Q: What does a collision-limit estimate on ωB97M(2)//PBE0-D3(BJ) give for the gas-phase reaction Zn(NMe2) → Zn + NMe2 (remark: not checked against measurements)?
A: The upper bound on log10(k∞/s⁻¹) at 200 °C is 10.4, the upper bound on log10(k∞/s⁻¹) at 300 °C is 11.2 and the upper bound on log10(k∞/s⁻¹) at 400 °C is 11.9.